DFT results

- FePtNi3 in I4mm, +2% biaxial strain parallel to (001), zero out-of-plane strain: DFT-PBE magnetic moment 1.0 μ_B/atom
- Mn2Co2N in P4/mmm, -2% equibiaxial strain in (110): DFT-PBEsol magnetic moment 1.1 μ_B/atom
- Co3Pd2 in I4/mmm, spins ferromagnetic: SCAN magnetic moment 1.3 μ_B/atom
- CdCu5O6 in P3m1, lattice fixed to that of MgCu5O6: DFT-PBE (remark: doubtful) magnetic moment 0.1 μ_B/atom